{"formula": "amorphous InZnO_x (In/Zn = 5/1)", "case": "O atom (neighbours Zn at 2.06 Å (which has 5 O), In at 2.15 Å (5 O), In at 2.24 Å (6 O), In at 2.40 Å (5 O); 3.84 Å from the defect) at an O vacancy (charge 0; the missing O was bonded to 4 In; nearest metals In at 1.8 Å, In at 2.0 Å, In at 2.8 Å, In at 2.8 Å and In at 3.7 Å)", "xc": "HSE06 on r2SCAN geometries", "remark": "such values missed their lab check; a learned potential made the glass; the structure isn't a minimum in HSE06; it may ionize in a larger cell; includes a lasting rearrangement of the glass", "C_Q (e²qQ/h) of ¹⁷O [MHz]": 0.60, "EFG tensor asymmetry": 0.85}
{"formula": "a-InGaZnO₄", "case": "O atom (bonded to 2 In, 1 Ga and 1 Zn; 3.70 Å from the defect) at interstitial H (charge -1; as H on metal; nearest metals Ga at 1.6 Å, Zn at 2.0 Å, Ga at 2.8 Å, In at 3.0 Å and Ga at 3.3 Å)", "xc": "r2SCAN", "remark": "such values missed their lab check; a learned potential made the glass; usually not the lowest form at this charge; includes a lasting rearrangement of the glass", "C_Q (e²qQ/h) of ¹⁷O [MHz]": 2.29, "EFG tensor asymmetry": 0.77}
{"formula": "amorphous InGaO_x (In/Ga = 1/2)", "case": "O atom (bonded to 3 Ga; 1.79 Å from the defect) at an O vacancy holding two H (charge +2; as one H on metal and a hydroxyl; the missing O was bonded to 1 In and 2 Ga; nearest metals Ga at 1.8 Å, In at 2.1 Å, Ga at 2.2 Å, In at 3.3 Å and Ga at 3.6 Å)", "xc": "LAK on r2SCAN geometries", "remark": "such values missed their lab check; a learned potential made the glass; the structure isn't a minimum in HSE06", "C_Q (e²qQ/h) of ¹⁷O [MHz]": -4.04}
{"formula": "amorphous phase of In-Ga-Zn-O with 4:1:1 cation stoichiometry", "case": "O atom (bonded to 2 In, 1 Ga and 1 Zn; 3.15 Å from the defect) at an O vacancy (charge +2; the missing O was bonded to 2 In and 2 Zn; nearest metals In at 2.0 Å, Zn at 2.4 Å, In at 2.7 Å, Zn at 2.8 Å and In at 3.4 Å)", "xc": "r2SCAN", "remark": "such values missed their lab check; a learned potential made the glass; includes a lasting rearrangement of the glass", "C_Q (e²qQ/h) of ¹⁷O [MHz]": -1.10, "EFG tensor asymmetry": 0.84}
{"formula": "amorphous In-Ga-Zn oxide (In:Ga:Zn = 2:1:2)", "case": "O atom (bonded to 2 Ga and 1 Zn; 2.85 Å from the defect) at an O vacancy holding one H (charge +1; as H on metal; the missing O was bonded to 2 Ga and 1 Zn; nearest metals Ga at 1.8 Å, Zn at 2.1 Å, Ga at 2.3 Å, Zn at 2.9 Å and In at 3.2 Å)", "xc": "HSE06 on r2SCAN geometries", "remark": "such values missed their lab check; a learned potential made the glass", "C_Q (e²qQ/h) of ¹⁷O [MHz]": 5.83}
{"formula": "amorphous In-Ga oxide (In:Ga = 2:1)", "case": "O atom (bonded to 2 In and 1 Ga at 1.86 to 2.12 Å) (the lower in coupling of 2 such), defect-free, quenched sample 2", "xc": "r2SCAN", "remark": "such values missed their lab check; a learned potential made the glass", "C_Q (e²qQ/h) of ¹⁷O [MHz]": 3.10, "EFG tensor asymmetry": 0.58}
{"formula": "amorphous Ga2O3", "case": "O atom (bonded to 3 Ga; 3.90 Å from the defect) at interstitial H (charge -1; as H on metal; nearest metals Ga at 1.5 Å, Ga at 1.9 Å, Ga at 2.9 Å, Ga at 3.2 Å and Ga at 3.3 Å)", "xc": "LAK on r2SCAN geometries", "remark": "such values missed their lab check; a learned potential made the glass; usually not the lowest form at this charge", "C_Q (e²qQ/h) of ¹⁷O [MHz]": 4.20}
{"formula": "amorphous phase of In-Ga-Zn-O with 4:2:3 cation stoichiometry", "case": "O atom (bonded to 4 In; 3.07 Å from the defect) at interstitial H (charge -1; as a hydroxyl; nearest metals In at 2.6 Å, In at 2.7 Å, In at 2.8 Å, In at 2.8 Å and Zn at 3.1 Å)", "xc": "LAK on r2SCAN geometries", "remark": "such values missed their lab check; a learned potential made the glass; it may ionize in a larger cell; metals trap two of the electrons, and in HSE06 such forms are almost never as stable as charge +1; includes a lasting rearrangement of the glass", "C_Q (e²qQ/h) of ¹⁷O [MHz]": 2.03}
{"formula": "amorphous InGaO_x (In/Ga = 1/1)", "case": "O atom (bonded to 4 In; 2.75 Å from the defect) at interstitial H (charge -1; as a hydroxyl; nearest metals Ga at 2.5 Å, In at 2.6 Å, In at 2.8 Å, In at 2.9 Å and In at 3.0 Å)", "xc": "r2SCAN", "remark": "such values missed their lab check; a learned potential made the glass; metals trap two of the electrons, and in HSE06 such forms are almost never as stable as charge +1; includes a lasting rearrangement of the glass", "C_Q (e²qQ/h) of ¹⁷O [MHz]": -1.69, "EFG tensor asymmetry": 0.80}
{"formula": "amorphous phase of In-Ga-Zn-O with 3:1:2 cation stoichiometry", "case": "O atom (bonded to 1 In, 1 Ga and 2 Zn; 2.37 Å from the defect) at an O vacancy (charge 0; the missing O was bonded to 3 In and 1 Zn; nearest metals Zn at 1.6 Å, In at 1.9 Å, In at 2.5 Å, In at 2.9 Å and In at 3.1 Å)", "xc": "r2SCAN", "remark": "such values missed their lab check; a learned potential made the glass; it may ionize in a larger cell", "C_Q (e²qQ/h) of ¹⁷O [MHz]": 2.61, "EFG tensor asymmetry": 0.88}
{"formula": "amorphous InGaO_x (In/Ga = 3/1)", "case": "O atom (bonded to 4 In at 2.19 to 2.36 Å), quenched, defect-free, sample ID 1", "xc": "r2SCAN", "remark": "such values missed their lab check; a learned potential made the glass", "C_Q (e²qQ/h) of ¹⁷O [MHz]": -1.77, "EFG tensor asymmetry": 0.73}
{"formula": "amorphous phase of In-Ga-Zn-O with 3:1:1 cation stoichiometry", "case": "O atom (bonded to 1 In and 2 Ga; 3.60 Å from the defect) at interstitial H (charge -1; as a hydroxyl; nearest metals In at 2.7 Å, In at 2.7 Å, In at 3.0 Å, In at 3.3 Å and In at 3.5 Å)", "xc": "r2SCAN", "remark": "such values missed their lab check; a learned potential made the glass; it may ionize in a larger cell; metals trap two of the electrons, and in HSE06 such forms are almost never as stable as charge +1", "C_Q (e²qQ/h) of ¹⁷O [MHz]": 4.67, "EFG tensor asymmetry": 0.52}